Computed values

formula  symmetry  method  main component Vzz of the EFG tensor at Ba [×10²¹ V/m²]  EFG asymmetry (Ba)  absolute value of the nuclear quadrupole coupling constant of barium [MHz]  highest Ba NQR frequency [MHz]  main component Vzz of the EFG tensor at Si [×10²¹ V/m²]  EFG asymmetry (Si)
BaAl2SiS6  P1, no. 1  DFT (r2SCAN)  -1.62  0.95  9.24  5.27  0.63  0.32